First-principles data

With HISS, we obtain for the O-site Cl dopant in amorphous InGaZnO (In/Ga/Zn = 10/1/1) (remark: a learned potential made the glass; not checked against measurements; the sites that gave a value needn't be typical; some of the neutral vacancies are shallow in r2SCAN, and may ionise in a larger cell) a standard deviation over sites of the Fermi level, counted upwards from the conduction band minimum, at which the ion takes two electrons and parts into a neutral O vacancy and a distant ion (charge +1) of 0.80 eV.